First-principles data

Within ωB97M-V/SMD//B3LYP-D4 with no outer waters, the aqueous [Cu(C$_{2}$H$_{3}$O$_{2}$)(H$_{2}$O)] complex (linear, singlet, ligand bound by 1 carboxyl O; ligand, in any protonation state: acetate) is found to have a Wiberg bond order from Cu to the ligand's carboxyl O of 0.26 and a Wiberg bond order from Cu to water of 0.19. Within ωB97M-V/SMD//B3LYP-D4 with no outer waters, [Cu(CHO$_{2}$)(H$_{2}$O)$_{5}$]⁺(aq) (octahedral, doublet, ligand bound by 1 carboxyl O; ligand, in any protonation state: formate) is found to have a Wiberg bond order from Cu to the ligand's carboxyl O of 0.25, a lowest Wiberg bond order from Cu to water of 0.07 and a highest Wiberg bond order from Cu to water of 0.19. aqueous [Cu(C4H5NO4)(H2O)]⁻ (distorted T-shaped, singlet, ligand bound by 1 amine N and 1 carboxyl O; ligand, in any protonation state: iminodiacetate) was studied in ωB97M-V/SMD//B3LYP-D4 with no outer waters, where its Wiberg bond order from Cu to the ligand's carboxyl O equals 0.21, its Wiberg bond order from Cu to the ligand's amine N equals 0.07 and its Wiberg bond order from Cu to water equals 0.18.